According to LDA, a (110)-oriented surface of BeZnO$_2$ [#122] (6.0 Å thick layer) has a valence band maximum below the vacuum level of 6.66 eV.

At the HSE06 level, the (11-20) surface of GaAlNP [P3m1] (3.5 Å film) shows a valence band maximum below the vacuum level of 6.29 eV.

According to PBEsol, a (11$\bar{2}$0)-oriented surface of ordered Sr$_{0.25}$Ca$_{0.75}$O [#166] (8.6 Å thick layer) has a valence band maximum below the vacuum level of 3.41 eV.

According to PBEsol, the (100) surface of SrCaTi2O6 [I-42m] (8.1 Å film) has a valence band maximum below the vacuum level of 6.21 eV.